{"formula": "Ge", "sg": "Fd-3m", "case": "ordered alloy formed by replacing 1 out of every 16 Ge atoms with As, electrically neutral F-43m cell of Ge15As, tensile test along [111], fully relaxed apart from the imposed strain", "xc": "r2SCAN", "d(Ge–As) of the most stretched bond at tensile strain ε = 0% [Å]": 2.525, "d(Ge–As) of the most stretched bond at tensile strain ε = 1% [Å]": 2.538, "d(Ge–As) of the most stretched bond at tensile strain ε = 2.5% [Å]": 2.568, "d(Ge–As) of the most stretched bond at tensile strain ε = 5% [Å]": 2.623, "d(Ge–As) of the most stretched bond at tensile strain ε = 7.5% [Å]": 2.691, "d(Ge–As) of the most stretched bond at tensile strain ε = 10% [Å]": 2.770}